Calculated properties

Crystal & Symmetry & System & Functional & Remark & Result \\
\hline
3C-carborundum & - & Ta replacing C (Ta(C)), 1E20 defects/cm3 of charge +1, Ta relaxes away from the ideal site, phonon scattering by carriers not included & r2SCAN + T-matrix and Boltzmann transport & this method missed its lab check on dopants that give free carriers; the defect's scattering is probably a little low & average rate of phonon scattering by defects at 2 THz from bond-stiffness changes alone 0.32 ns⁻¹; average rate of phonon scattering by defects at 3 THz from bond-stiffness changes alone 1.9 ns⁻¹; average rate of phonon scattering by defects at 4 THz from bond-stiffness changes alone 7.6 ns⁻¹; average rate of phonon scattering by defects at 6 THz from bond-stiffness changes alone 130 ns⁻¹; average rate of phonon scattering by defects at 8 THz from bond-stiffness changes alone 210 ns⁻¹; average rate of phonon scattering by defects at 12 THz from bond-stiffness changes alone 140 ns⁻¹ \\
zinc-blende BP & F-43m & interstitial Na, charge +1, no free-carrier scattering, 1e20 defects/cm³ & HSE06 (partly with r2SCAN force constants) + T-matrix and Boltzmann transport & the same calculation in r2SCAN missed its lab check on dopants that give free carriers & average rate of phonon scattering by defects at 1.5 THz from bond-stiffness changes alone 0.029 ns⁻¹; average rate of phonon scattering by defects at 2 THz from bond-stiffness changes alone 0.093 ns⁻¹; average rate of phonon scattering by defects at 3 THz from bond-stiffness changes alone 0.49 ns⁻¹; average rate of phonon scattering by defects at 4 THz from bond-stiffness changes alone 1.6 ns⁻¹; average rate of phonon scattering by defects at 6 THz from bond-stiffness changes alone 11 ns⁻¹; average rate of phonon scattering by defects at 8 THz from bond-stiffness changes alone 63 ns⁻¹ \\
carbon (C) & Fd-3m & O interstitial defect (O(i)), neutral charge state, defect density 1×10²⁰ cm⁻³ & PBEsol (partly with r2SCAN force constants) + T-matrix and Boltzmann transport & the same calculation in r2SCAN missed its lab check; from a small supercell, whose images affect the defect strongly & average rate of phonon scattering by defects at 4 THz from bond-stiffness changes alone 0.074 ns⁻¹; average rate of phonon scattering by defects at 6 THz from bond-stiffness changes alone 0.59 ns⁻¹; average rate of phonon scattering by defects at 8 THz from bond-stiffness changes alone 5.0 ns⁻¹; average rate of phonon scattering by defects at 12 THz from bond-stiffness changes alone 77 ns⁻¹; average rate of phonon scattering by defects at 16 THz from bond-stiffness changes alone 63 ns⁻¹; average rate of phonon scattering by defects at 24 THz from bond-stiffness changes alone 77 ns⁻¹ \\
alpha-gallium sesquioxide & - & Si replacing Ga (Si(Ga)), 1×10²⁰ cm⁻³ of defects in the +1 charge state, neglecting phonon-carrier scattering & r2SCAN + T-matrix and Boltzmann transport & this method missed its lab check on dopants that give free carriers; the defect's scattering is probably a little low & average rate of phonon scattering by defects at 1.5 THz from bond-stiffness changes alone 0.35 ns⁻¹; average rate of phonon scattering by defects at 2 THz from bond-stiffness changes alone 1.7 ns⁻¹; average rate of phonon scattering by defects at 3 THz from bond-stiffness changes alone 25 ns⁻¹; average rate of phonon scattering by defects at 4 THz from bond-stiffness changes alone 53 ns⁻¹; average rate of phonon scattering by defects at 6 THz from bond-stiffness changes alone 28 ns⁻¹; average rate of phonon scattering by defects at 8 THz from bond-stiffness changes alone 55 ns⁻¹ \\